Simulation summary

In₂GaAlO₆ (space group P6̄m2), pressure: 20 GPa
functional: PBEsol
average volume per atom: 10.3 Å³/atom

Mg₂Pb₂SSe₃ (space group P3m1), using the Mg₂Hg₂SSe₃ cell parameters
functional: SCAN
calculated direct band gap: 1.264 eV